r2SCAN on r2SCAN+rVV10 geometries predicts that intact adsorbed MeOH on chlorinated monoclinic HfO2 (-111), terminal Cl density 2.3 nm⁻², bridging Cl density 6.9 nm⁻² (adsorption density 0.76 nm⁻²) has an E_vac(with adsorbate) − E_vac(without adsorbate) of -0.52 eV.